Relaxed structures from a DFT study of Y on Ta's site at the ⟨100⟩ edge dislocation in Ta (Im-3m)

They can include metastable forms and reference structures, such as a clean host or a free molecule. Learned potentials proposed many of the starting structures, and made any amorphous part.

The defect in the dipole's cell (Ta407Y), relaxed in PBEsol with the first 196 atoms held:
408
Lattice="28.0768 0 0 0.112 27.8346 2.3206 0 0 9.2825" pbc="T T T"
Ta 1.74 1.215 2.318
Ta 12.309 1.242 2.318
Ta 5.327 1.472 2.318
Ta 8.729 1.502 2.318
Ta 17.715 3.101 2.318
Ta 24.468 3.122 2.318
Ta 14.313 3.249 2.318
Ta 27.883 3.274 2.318
Ta 3.347 3.497 2.319
Ta 10.697 3.538 2.317
Ta 7.019 3.828 2.317
Ta 16.106 5.436 2.319
Ta 19.435 5.353 2.319
Ta 22.764 5.365 2.319
Ta 26.097 5.458 2.318
Ta 1.37 5.593 2.318
Ta 12.763 5.572 2.317
Ta 4.778 5.749 2.321
Ta 9.258 5.774 2.313
Ta 17.836 7.697 2.318
Ta 21.106 7.659 2.319
Ta 24.381 7.711 2.319
Ta 14.589 7.81 2.318
Ta 27.636 7.831 2.318
Ta 2.739 8.019 2.319
Ta 11.427 8.005 2.315
Ta 5.71 8.284 2.317
Ta 8.484 8.375 2.315
Ta 0.963 10.323 2.319
Ta 13.211 10.316 2.317
Ta 4.005 10.595 2.318
Ta 10.188 10.617 2.316
Ta 7.082 10.804 2.316
Ta 2.404 12.882 2.318
Ta 11.787 12.89 2.317
Ta 5.515 13.109 2.318
Ta 8.672 13.114 2.316
Ta 3.933 15.4 2.317
Ta 10.266 15.406 2.318
Ta 7.101 15.495 2.317
Ta 5.497 17.825 2.317
Ta 8.721 17.83 2.318
Ta 7.118 20.176 2.318
Ta 5.461 22.47 2.318
Ta 8.789 22.482 2.318
Ta 3.756 24.713 2.319
Ta 10.51 24.734 2.319
Ta 7.131 24.783 2.318
Ta 1.984 26.882 2.318
Ta 5.442 27.041 2.318
Ta 8.841 27.06 2.318
Ta 28.016 1.079 4.639
Ta 3.553 1.359 4.638
Ta 10.469 1.425 4.638
Ta 7.043 1.525 4.638
Ta 16.023 3.164 4.639
Ta 26.164 3.188 4.639
Ta 1.551 3.376 4.639
Ta 12.562 3.352 4.638
Ta 5.207 3.688 4.639
Ta 8.789 3.801 4.638
Ta 21.1 5.344 4.639
Ta 17.769 5.387 4.64
Ta 24.431 5.407 4.639
Ta 14.436 5.5 4.639
Ta 27.765 5.52 4.638
Ta 11.097 5.629 4.637
Ta 3.053 5.663 4.64
Ta 6.778 5.936 4.645
Ta 16.206 7.748 4.639
Ta 19.47 7.666 4.639
Ta 22.744 7.674 4.64
Ta 26.014 7.767 4.639
Ta 1.161 7.909 4.639
Ta 12.992 7.902 4.637
Ta 4.266 8.111 4.638
Ta 9.918 8.076 4.635
Ta 7.119 8.6 4.637
Ta 27.495 10.216 4.64
Ta 2.487 10.444 4.639
Ta 11.692 10.442 4.636
Ta 5.509 10.768 4.638
Ta 8.679 10.779 4.637
Ta 3.943 13.016 4.638
Ta 10.246 13.026 4.637
Ta 7.096 13.143 4.637
Ta 5.514 15.464 4.637
Ta 8.687 15.472 4.638
Ta 7.109 17.841 4.638
Ta 5.48 20.161 4.638
Ta 8.754 20.169 4.639
Ta 3.793 22.427 4.64
Ta 7.124 22.491 4.639
Ta 5.441 24.76 4.639
Ta 8.823 24.775 4.639
Ta 3.726 26.98 4.638
Ta 10.546 27.007 4.639
Ta 7.143 27.07 4.639
Ta 1.74 1.215 6.959
Ta 12.309 1.242 6.959
Ta 5.327 1.472 6.959
Ta 8.729 1.501 6.959
Ta 17.715 3.101 6.96
Ta 24.468 3.122 6.959
Ta 14.313 3.249 6.96
Ta 27.883 3.274 6.959
Ta 3.347 3.497 6.96
Ta 10.697 3.538 6.958
Ta 7.019 3.828 6.959
Ta 16.106 5.436 6.96
Ta 19.435 5.353 6.96
Ta 22.764 5.365 6.96
Ta 26.097 5.458 6.959
Ta 1.37 5.593 6.959
Ta 12.763 5.572 6.958
Ta 4.778 5.749 6.962
Ta 9.258 5.774 6.954
Ta 17.836 7.697 6.96
Ta 21.106 7.659 6.961
Ta 24.381 7.711 6.96
Ta 14.589 7.81 6.959
Ta 27.636 7.831 6.959
Ta 2.739 8.019 6.96
Ta 11.427 8.005 6.956
Ta 5.71 8.284 6.958
Ta 8.484 8.375 6.956
Ta 0.963 10.323 6.96
Ta 13.211 10.316 6.958
Ta 4.005 10.595 6.959
Ta 10.188 10.617 6.957
Ta 7.082 10.804 6.958
Ta 2.404 12.882 6.959
Ta 11.787 12.89 6.958
Ta 5.515 13.109 6.959
Ta 8.672 13.114 6.957
Ta 3.933 15.4 6.958
Ta 10.266 15.406 6.959
Ta 7.101 15.495 6.958
Ta 5.497 17.825 6.958
Ta 8.721 17.83 6.959
Ta 7.118 20.176 6.959
Ta 5.461 22.47 6.96
Ta 8.789 22.482 6.959
Ta 3.756 24.713 6.96
Ta 10.51 24.734 6.96
Ta 7.131 24.783 6.959
Ta 1.984 26.882 6.959
Ta 5.442 27.041 6.959
Ta 8.841 27.06 6.96
Ta 28.016 1.079 9.28
Ta 3.553 1.359 9.279
Ta 10.469 1.425 9.279
Ta 7.043 1.525 9.279
Ta 16.023 3.164 9.28
Ta 26.164 3.188 9.28
Ta 1.551 3.376 9.28
Ta 12.562 3.352 9.279
Ta 5.206 3.688 9.28
Ta 8.789 3.801 9.279
Ta 21.1 5.343 9.28
Ta 17.769 5.387 9.281
Ta 24.431 5.407 9.279
Ta 14.436 5.5 9.28
Ta 27.765 5.52 9.279
Ta 11.097 5.629 9.277
Ta 3.053 5.663 9.281
Ta 6.778 5.936 9.285
Ta 16.206 7.748 9.28
Ta 19.47 7.666 9.28
Ta 22.744 7.674 9.281
Ta 26.014 7.767 9.28
Ta 1.161 7.909 9.28
Ta 12.992 7.902 9.277
Ta 4.266 8.111 9.279
Ta 9.918 8.076 9.276
Ta 7.119 8.6 9.277
Ta 27.495 10.216 9.28
Ta 2.487 10.444 9.28
Ta 11.692 10.442 9.277
Ta 5.509 10.768 9.279
Ta 8.679 10.779 9.277
Ta 3.943 13.016 9.279
Ta 10.246 13.026 9.278
Ta 7.096 13.143 9.278
Ta 5.514 15.464 9.278
Ta 8.687 15.472 9.279
Ta 7.109 17.841 9.278
Ta 5.48 20.161 9.279
Ta 8.754 20.169 9.28
Ta 3.793 22.427 9.28
Ta 7.125 22.491 9.279
Ta 5.441 24.76 9.28
Ta 8.823 24.775 9.28
Ta 3.726 26.98 9.279
Ta 10.546 27.007 9.279
Ta 7.143 27.07 9.279
Ta 19.387 0.771 2.318
Ta 22.772 0.796 2.318
Ta 15.956 0.909 2.318
Ta 26.25 0.973 2.319
Ta 21.091 3.053 2.318
Ta 19.515 10.002 2.319
Ta 22.734 10.017 2.319
Ta 16.32 10.1 2.318
Ta 25.922 10.134 2.319
Ta 17.969 12.4 2.321
Ta 21.136 12.35 2.32
Ta 24.292 12.459 2.319
Ta 14.849 12.606 2.317
Ta 27.395 12.653 2.317
Ta 19.557 14.701 2.316
Ta 22.709 14.768 2.315
Ta 16.42 14.878 2.323
Ta 25.791 14.983 2.317
Ta 0.799 15.196 2.317
Ta 13.355 15.178 2.32
Ta 21.136 17.033 2.334
Ta 17.979 17.102 2.319
Ta 24.151 17.313 2.308
Ta 14.953 17.472 2.326
Ta 27.222 17.518 2.314
Ta 2.294 17.695 2.317
Ta 11.881 17.712 2.32
Ta 16.697 19.773 2.338
Ta 25.46 19.835 2.317
Ta 0.593 19.98 2.317
Ta 13.601 20.018 2.323
Ta 3.847 20.113 2.317
Ta 10.383 20.145 2.317
Ta 23.557 22.139 2.335
Ta 26.894 22.226 2.32
Ta 15.469 22.253 2.314
Ta 2.14 22.36 2.319
Ta 12.119 22.41 2.318
Ta 21.226 24.015 2.323
Ta 17.576 24.224 2.317
Ta 25.013 24.393 2.343
Ta 0.374 24.554 2.32
Ta 13.938 24.577 2.317
Ta 19.489 26.313 2.312
Ta 22.91 26.368 2.326
Ta 15.946 26.564 2.317
Ta 26.548 26.653 2.327
Ta 12.284 26.916 2.316
Ta 19.568 19.249 2.354
Ta 22.415 19.681 2.356
Ta 19.056 21.938 2.377
Ta 17.681 0.819 4.641
Ta 21.079 0.76 4.642
Ta 24.494 0.861 4.638
Ta 14.169 1.048 4.639
Ta 19.402 3.057 4.64
Ta 22.779 3.078 4.639
Ta 17.911 10.037 4.639
Ta 21.126 9.992 4.641
Ta 24.334 10.065 4.641
Ta 14.751 10.196 4.638
Ta 19.551 12.348 4.641
Ta 22.72 12.385 4.642
Ta 16.4 12.491 4.638
Ta 25.852 12.547 4.64
Ta 13.311 12.74 4.638
Ta 0.858 12.765 4.639
Ta 21.135 14.699 4.641
Ta 17.986 14.761 4.641
Ta 24.258 14.862 4.64
Ta 14.888 15.034 4.639
Ta 27.333 15.088 4.639
Ta 2.356 15.307 4.638
Ta 11.812 15.302 4.639
Ta 19.537 17.05 4.641
Ta 22.668 17.15 4.641
Ta 16.472 17.313 4.641
Ta 25.692 17.411 4.64
Ta 0.707 17.613 4.638
Ta 13.429 17.602 4.64
Ta 3.892 17.771 4.637
Ta 10.307 17.788 4.639
Ta 20.975 19.396 4.642
Ta 18.169 19.645 4.643
Ta 23.92 19.745 4.639
Ta 15.169 19.893 4.642
Ta 27.06 19.918 4.639
Ta 2.215 20.049 4.638
Ta 12.001 20.09 4.639
Ta 21.671 22.016 4.635
Ta 17.136 22.167 4.644
Ta 25.212 22.172 4.637
Ta 0.487 22.297 4.639
Ta 13.792 22.338 4.64
Ta 10.455 22.457 4.638
Ta 19.434 24.02 4.638
Ta 23.127 24.237 4.637
Ta 15.708 24.456 4.639
Ta 26.733 24.47 4.638
Ta 2.076 24.643 4.639
Ta 12.213 24.671 4.639
Ta 21.169 26.307 4.638
Ta 17.763 26.4 4.638
Ta 24.724 26.524 4.639
Ta 0.236 26.768 4.638
Ta 14.088 26.762 4.639
Ta 19.567 19.25 6.934
Ta 22.413 19.686 6.928
Ta 16.699 19.772 6.948
Ta 19.059 21.938 6.923
Ta 23.559 22.142 6.936
Ta 25.015 24.394 6.932
Ta 19.389 0.769 6.959
Ta 22.769 0.798 6.96
Ta 15.95 0.91 6.96
Ta 26.272 0.993 6.96
Ta 21.094 3.053 6.96
Ta 19.515 10.002 6.962
Ta 22.734 10.017 6.963
Ta 16.32 10.1 6.959
Ta 25.922 10.134 6.962
Ta 17.969 12.401 6.959
Ta 21.136 12.35 6.962
Ta 24.292 12.459 6.962
Ta 14.849 12.606 6.96
Ta 27.395 12.652 6.963
Ta 19.558 14.702 6.965
Ta 22.71 14.768 6.966
Ta 16.42 14.879 6.958
Ta 25.791 14.983 6.963
Ta 0.8 15.196 6.961
Ta 13.355 15.177 6.958
Ta 21.137 17.034 6.95
Ta 17.979 17.102 6.961
Ta 24.151 17.315 6.971
Ta 14.953 17.471 6.956
Ta 27.221 17.517 6.965
Ta 2.294 17.695 6.958
Ta 11.88 17.712 6.959
Ta 25.46 19.836 6.96
Ta 0.593 19.979 6.96
Ta 13.6 20.017 6.958
Ta 3.847 20.112 6.959
Ta 10.382 20.146 6.96
Ta 26.894 22.225 6.956
Ta 15.469 22.252 6.97
Ta 2.14 22.36 6.96
Ta 12.118 22.41 6.958
Ta 21.226 24.018 6.954
Ta 17.577 24.224 6.962
Ta 0.374 24.554 6.958
Ta 13.938 24.576 6.961
Ta 19.489 26.314 6.963
Ta 22.911 26.369 6.951
Ta 15.946 26.564 6.961
Ta 26.548 26.653 6.951
Ta 12.285 26.916 6.96
Ta 17.681 0.819 9.278
Ta 21.079 0.76 9.277
Ta 24.494 0.861 9.283
Ta 14.169 1.048 9.28
Ta 19.402 3.057 9.28
Ta 22.78 3.078 9.28
Ta 17.909 10.036 9.28
Ta 21.126 9.994 9.282
Ta 24.333 10.069 9.282
Ta 14.751 10.195 9.279
Ta 19.551 12.35 9.282
Ta 22.718 12.394 9.283
Ta 16.401 12.485 9.28
Ta 25.848 12.552 9.281
Ta 13.309 12.737 9.279
Ta 0.862 12.761 9.28
Ta 21.134 14.718 9.282
Ta 17.984 14.756 9.282
Ta 24.249 14.885 9.282
Ta 14.883 15.027 9.281
Ta 27.33 15.087 9.28
Ta 2.356 15.307 9.28
Ta 11.815 15.306 9.28
Ta 19.556 17.042 9.282
Ta 22.625 17.226 9.282
Ta 16.464 17.272 9.282
Ta 25.667 17.423 9.281
Ta 0.709 17.608 9.28
Ta 13.43 17.608 9.281
Ta 3.893 17.772 9.278
Ta 10.309 17.789 9.28
Ta 18.062 19.507 9.285
Ta 23.905 19.774 9.281
Ta 15.164 19.899 9.283
Y 20.792 19.893 9.285
Ta 27.064 19.91 9.28
Ta 2.214 20.048 9.279
Ta 12.007 20.095 9.28
Ta 17.18 22.104 9.285
Ta 25.232 22.172 9.279
Ta 0.484 22.296 9.28
Ta 13.793 22.344 9.281
Ta 21.893 22.344 9.272
Ta 10.454 22.457 9.279
Ta 19.387 23.99 9.28
Ta 15.734 24.431 9.28
Ta 23.314 24.383 9.278
Ta 26.732 24.465 9.28
Ta 2.073 24.642 9.28
Ta 12.213 24.673 9.28
Ta 21.169 26.293 9.279
Ta 17.757 26.402 9.279
Ta 24.787 26.577 9.28
Ta 0.23 26.765 9.279
Ta 14.094 26.757 9.279

The defect in the dipole's cell (Ta407Y), relaxed in PBEsol with the first 194 atoms held:
408
Lattice="28.0768 0 0 0.112 27.8346 2.3206 0 0 9.2825" pbc="T T T"
Ta 19.383 0.775 2.318
Ta 22.782 0.793 2.319
Ta 15.951 0.914 2.319
Ta 26.24 0.953 2.319
Ta 17.715 3.101 2.318
Ta 21.093 3.052 2.319
Ta 24.468 3.122 2.318
Ta 14.313 3.249 2.318
Ta 27.883 3.274 2.318
Ta 3.347 3.497 2.319
Ta 10.697 3.538 2.317
Ta 7.019 3.828 2.317
Ta 16.106 5.436 2.319
Ta 19.435 5.353 2.319
Ta 22.764 5.365 2.319
Ta 26.097 5.458 2.318
Ta 1.37 5.593 2.318
Ta 12.763 5.572 2.317
Ta 4.778 5.749 2.321
Ta 9.258 5.774 2.313
Ta 17.836 7.697 2.318
Ta 21.106 7.659 2.319
Ta 24.381 7.711 2.319
Ta 14.589 7.81 2.318
Ta 27.636 7.831 2.318
Ta 2.739 8.019 2.319
Ta 11.427 8.005 2.315
Ta 5.71 8.284 2.317
Ta 8.484 8.375 2.315
Ta 19.503 10.005 2.319
Ta 22.727 10.01 2.32
Ta 16.317 10.117 2.317
Ta 25.921 10.127 2.32
Ta 0.963 10.323 2.319
Ta 13.211 10.316 2.317
Ta 21.123 12.34 2.32
Ta 17.958 12.429 2.319
Ta 24.292 12.435 2.32
Ta 19.552 14.721 2.321
Ta 22.71 14.726 2.319
Ta 21.143 17.031 2.32
Ta 19.74 19.46 2.322
Ta 22.514 19.551 2.32
Ta 18.967 22.061 2.325
Ta 23.446 22.086 2.318
Ta 21.206 24.007 2.319
Ta 19.495 26.333 2.319
Ta 22.897 26.362 2.319
Ta 17.678 0.828 4.639
Ta 21.081 0.765 4.639
Ta 24.498 0.855 4.64
Ta 19.401 3.06 4.639
Ta 22.783 3.075 4.639
Ta 16.023 3.164 4.639
Ta 26.164 3.188 4.639
Ta 1.551 3.376 4.639
Ta 12.562 3.352 4.638
Ta 5.207 3.688 4.639
Ta 8.789 3.801 4.638
Ta 21.1 5.344 4.639
Ta 17.769 5.387 4.64
Ta 24.431 5.407 4.639
Ta 14.436 5.5 4.639
Ta 27.765 5.52 4.638
Ta 11.097 5.629 4.637
Ta 3.053 5.663 4.64
Ta 6.778 5.936 4.645
Ta 16.206 7.748 4.639
Ta 19.47 7.666 4.639
Ta 22.744 7.674 4.64
Ta 26.014 7.767 4.639
Ta 1.161 7.909 4.639
Ta 12.992 7.902 4.637
Ta 4.266 8.111 4.638
Ta 9.918 8.076 4.635
Ta 7.119 8.6 4.637
Ta 17.903 10.046 4.639
Ta 21.115 9.994 4.641
Ta 24.33 10.056 4.641
Ta 14.75 10.207 4.638
Ta 27.495 10.216 4.64
Ta 19.537 12.363 4.64
Ta 22.71 12.371 4.641
Ta 16.396 12.52 4.639
Ta 25.858 12.526 4.64
Ta 21.129 14.691 4.641
Ta 17.979 14.809 4.641
Ta 24.281 14.818 4.64
Ta 19.545 17.056 4.641
Ta 22.715 17.067 4.64
Ta 21.105 19.235 4.641
Ta 21.446 21.899 4.638
Ta 19.435 24.034 4.64
Ta 23.018 24.146 4.639
Ta 21.181 26.31 4.64
Ta 17.755 26.41 4.64
Ta 24.671 26.476 4.64
Ta 19.383 0.775 6.96
Ta 22.782 0.793 6.96
Ta 15.951 0.914 6.96
Ta 26.24 0.953 6.96
Ta 17.715 3.101 6.96
Ta 21.093 3.052 6.96
Ta 24.468 3.122 6.959
Ta 14.313 3.249 6.96
Ta 27.883 3.274 6.959
Ta 3.347 3.497 6.96
Ta 10.697 3.538 6.958
Ta 7.019 3.828 6.959
Ta 16.106 5.436 6.96
Ta 19.435 5.353 6.96
Ta 22.764 5.365 6.96
Ta 26.097 5.458 6.959
Ta 1.37 5.593 6.959
Ta 12.763 5.572 6.958
Ta 4.778 5.749 6.962
Ta 9.258 5.774 6.954
Ta 17.836 7.697 6.96
Ta 21.106 7.659 6.961
Ta 24.381 7.711 6.96
Ta 14.589 7.81 6.959
Ta 27.636 7.831 6.959
Ta 2.739 8.019 6.96
Ta 11.427 8.005 6.956
Ta 5.71 8.284 6.958
Ta 8.484 8.375 6.956
Ta 19.503 10.005 6.96
Ta 22.727 10.01 6.962
Ta 16.317 10.117 6.959
Ta 25.921 10.127 6.961
Ta 0.963 10.323 6.96
Ta 13.211 10.316 6.958
Ta 21.123 12.34 6.962
Ta 17.958 12.429 6.96
Ta 24.292 12.435 6.961
Ta 19.552 14.721 6.962
Ta 22.71 14.726 6.961
Ta 21.143 17.031 6.961
Ta 19.741 19.461 6.963
Ta 22.515 19.551 6.961
Ta 18.966 22.062 6.966
Ta 23.446 22.086 6.959
Ta 21.206 24.007 6.961
Ta 19.495 26.333 6.96
Ta 22.897 26.362 6.96
Ta 17.678 0.828 9.28
Ta 21.081 0.765 9.28
Ta 24.498 0.855 9.281
Ta 19.401 3.06 9.28
Ta 22.783 3.075 9.28
Ta 16.023 3.164 9.28
Ta 26.164 3.188 9.28
Ta 1.551 3.376 9.28
Ta 12.562 3.352 9.279
Ta 5.206 3.688 9.28
Ta 8.789 3.801 9.279
Ta 21.1 5.343 9.28
Ta 17.769 5.387 9.281
Ta 24.431 5.407 9.279
Ta 14.436 5.5 9.28
Ta 27.765 5.52 9.279
Ta 11.097 5.629 9.277
Ta 3.053 5.663 9.281
Ta 6.778 5.936 9.285
Ta 16.206 7.748 9.28
Ta 19.47 7.666 9.28
Ta 22.744 7.674 9.281
Ta 26.014 7.767 9.28
Ta 1.161 7.909 9.28
Ta 12.992 7.902 9.277
Ta 4.266 8.111 9.279
Ta 9.918 8.076 9.276
Ta 7.119 8.6 9.277
Ta 17.903 10.046 9.279
Ta 21.115 9.994 9.281
Ta 24.33 10.056 9.282
Ta 14.75 10.207 9.279
Ta 27.495 10.216 9.28
Ta 19.537 12.363 9.281
Ta 22.71 12.371 9.282
Ta 16.395 12.52 9.279
Ta 25.858 12.526 9.28
Ta 21.129 14.691 9.282
Ta 17.979 14.809 9.282
Ta 24.282 14.818 9.281
Ta 19.545 17.056 9.282
Ta 22.715 17.067 9.281
Ta 21.105 19.235 9.282
Ta 21.447 21.899 9.277
Ta 19.435 24.034 9.281
Ta 23.018 24.146 9.28
Ta 21.181 26.31 9.28
Ta 17.755 26.41 9.281
Ta 24.671 26.476 9.281
Ta 1.737 1.217 2.318
Ta 12.312 1.244 2.318
Ta 5.328 1.477 2.317
Ta 8.73 1.506 2.317
Ta 4.004 10.594 2.318
Ta 10.189 10.616 2.317
Ta 7.081 10.801 2.317
Ta 14.854 12.634 2.318
Ta 27.401 12.638 2.319
Ta 2.4 12.878 2.318
Ta 11.79 12.886 2.317
Ta 5.513 13.106 2.318
Ta 8.673 13.111 2.316
Ta 16.441 14.943 2.32
Ta 25.817 14.951 2.319
Ta 0.811 15.187 2.318
Ta 13.383 15.19 2.319
Ta 3.924 15.389 2.317
Ta 10.274 15.395 2.318
Ta 7.1 15.482 2.317
Ta 18.038 17.217 2.32
Ta 24.217 17.239 2.318
Ta 15.02 17.516 2.32
Ta 27.253 17.509 2.318
Ta 2.289 17.694 2.317
Ta 11.921 17.703 2.319
Ta 5.489 17.812 2.316
Ta 8.727 17.816 2.318
Ta 16.799 19.829 2.322
Ta 25.483 19.816 2.318
Ta 0.578 20.004 2.319
Ta 13.647 20.025 2.319
Ta 3.814 20.118 2.317
Ta 10.418 20.132 2.318
Ta 7.118 20.172 2.317
Ta 26.846 22.244 2.319
Ta 15.47 22.265 2.32
Ta 2.114 22.389 2.319
Ta 12.133 22.411 2.318
Ta 5.455 22.477 2.318
Ta 8.796 22.488 2.318
Ta 17.531 24.298 2.319
Ta 24.873 24.338 2.318
Ta 0.33 24.566 2.318
Ta 13.924 24.592 2.318
Ta 3.747 24.723 2.319
Ta 10.52 24.744 2.318
Ta 7.132 24.792 2.318
Ta 15.921 26.595 2.319
Ta 26.479 26.622 2.319
Ta 1.979 26.888 2.317
Ta 12.28 26.928 2.318
Ta 5.444 27.043 2.317
Ta 8.84 27.061 2.318
Ta 14.164 1.061 4.639
Ta 28.014 1.081 4.639
Ta 3.551 1.359 4.638
Ta 10.472 1.426 4.638
Ta 7.044 1.529 4.638
Ta 2.486 10.442 4.64
Ta 11.693 10.44 4.636
Ta 5.508 10.764 4.638
Ta 8.681 10.775 4.636
Ta 0.864 12.757 4.64
Ta 13.317 12.756 4.639
Ta 3.94 13.013 4.637
Ta 10.248 13.023 4.636
Ta 7.096 13.134 4.635
Ta 14.915 15.075 4.64
Ta 27.351 15.072 4.639
Ta 2.356 15.303 4.634
Ta 11.839 15.31 4.634
Ta 5.51 15.452 4.634
Ta 8.691 15.459 4.635
Ta 16.536 17.393 4.642
Ta 25.733 17.389 4.638
Ta 0.72 17.614 4.639
Ta 13.483 17.624 4.64
Ta 3.883 17.766 4.633
Ta 7.109 17.818 4.627
Ta 10.33 17.777 4.636
Ta 23.955 19.723 4.64
Ta 18.309 19.758 4.643
Ta 15.235 19.933 4.643
Ta 27.06 19.925 4.64
Ta 2.2 20.068 4.636
Ta 12.028 20.087 4.637
Ta 5.424 20.161 4.561
Ta 8.811 20.171 4.559
Ta 17.132 22.205 4.642
Ta 25.168 22.171 4.639
Ta 0.45 22.318 4.639
Ta 13.798 22.338 4.639
Ta 3.781 22.438 4.634
Ta 7.125 22.511 4.628
Ta 10.47 22.46 4.632
Ta 15.67 24.483 4.64
Ta 26.666 24.46 4.639
Ta 2.05 24.652 4.635
Ta 12.214 24.677 4.634
Ta 5.438 24.769 4.634
Ta 8.828 24.783 4.633
Ta 0.201 26.759 4.638
Ta 14.07 26.779 4.639
Ta 3.726 26.986 4.635
Ta 10.547 27.013 4.635
Ta 7.144 27.077 4.637
Ta 1.737 1.217 6.959
Ta 12.312 1.244 6.959
Ta 5.328 1.477 6.959
Ta 8.73 1.506 6.959
Ta 4.003 10.594 6.96
Ta 10.189 10.615 6.958
Ta 7.082 10.799 6.958
Ta 14.853 12.636 6.959
Ta 27.402 12.639 6.96
Ta 2.401 12.879 6.959
Ta 11.789 12.888 6.958
Ta 5.515 13.099 6.959
Ta 8.671 13.104 6.958
Ta 16.44 14.944 6.961
Ta 25.818 14.951 6.96
Ta 0.813 15.192 6.959
Ta 13.38 15.196 6.96
Ta 3.916 15.376 6.958
Ta 10.282 15.382 6.959
Ta 7.101 15.472 6.958
Ta 18.038 17.217 6.962
Ta 24.218 17.238 6.96
Ta 15.016 17.519 6.961
Ta 27.258 17.511 6.959
Ta 2.293 17.703 6.958
Ta 5.444 17.739 6.957
Ta 8.772 17.742 6.96
Ta 11.918 17.715 6.961
Ta 16.799 19.828 6.963
Ta 25.484 19.815 6.959
Ta 0.581 20.003 6.96
Ta 13.643 20.025 6.961
Ta 3.821 20.122 6.958
Ta 10.411 20.137 6.96
Y 7.119 20.186 6.958
Ta 26.851 22.242 6.96
Ta 15.464 22.262 6.961
Ta 2.117 22.382 6.961
Ta 12.13 22.405 6.959
Ta 5.392 22.561 6.959
Ta 8.86 22.573 6.959
Ta 17.528 24.297 6.961
Ta 24.875 24.337 6.959
Ta 0.334 24.562 6.96
Ta 13.921 24.587 6.96
Ta 3.736 24.737 6.96
Ta 7.132 24.797 6.959
Ta 10.531 24.757 6.96
Ta 15.918 26.594 6.96
Ta 26.481 26.621 6.96
Ta 1.978 26.886 6.959
Ta 12.28 26.925 6.959
Ta 5.446 27.052 6.959
Ta 8.839 27.07 6.96
Ta 14.164 1.061 9.28
Ta 28.013 1.081 9.281
Ta 3.552 1.361 9.28
Ta 10.47 1.427 9.279
Ta 7.044 1.529 9.279
Ta 2.486 10.442 9.281
Ta 11.693 10.44 9.278
Ta 5.508 10.764 9.28
Ta 8.68 10.775 9.279
Ta 0.864 12.758 9.28
Ta 13.318 12.756 9.279
Ta 3.94 13.013 9.281
Ta 10.248 13.022 9.28
Ta 7.095 13.134 9.281
Ta 14.915 15.074 9.281
Ta 27.351 15.072 9.28
Ta 2.356 15.303 9.284
Ta 11.839 15.31 9.285
Ta 5.51 15.452 9.281
Ta 8.691 15.459 9.282
Ta 16.536 17.392 9.283
Ta 25.733 17.39 9.28
Ta 0.721 17.615 9.28
Ta 13.483 17.624 9.281
Ta 3.883 17.766 9.281
Ta 7.108 17.818 9.289
Ta 10.331 17.777 9.284
Ta 23.955 19.723 9.28
Ta 18.308 19.757 9.283
Ta 15.236 19.933 9.282
Ta 27.059 19.925 9.279
Ta 2.201 20.068 9.282
Ta 12.028 20.086 9.283
Ta 17.132 22.205 9.283
Ta 25.167 22.171 9.28
Ta 0.45 22.318 9.282
Ta 13.798 22.338 9.281
Ta 3.781 22.438 9.286
Ta 7.125 22.511 9.29
Ta 10.47 22.459 9.286
Ta 15.67 24.483 9.281
Ta 26.666 24.46 9.28
Ta 2.049 24.653 9.285
Ta 12.214 24.676 9.285
Ta 5.438 24.769 9.285
Ta 8.828 24.783 9.286
Ta 0.201 26.759 9.279
Ta 14.07 26.779 9.28
Ta 3.726 26.987 9.282
Ta 10.547 27.013 9.283
Ta 7.144 27.078 9.281
Ta 5.423 20.161 9.356
Ta 8.81 20.171 9.356
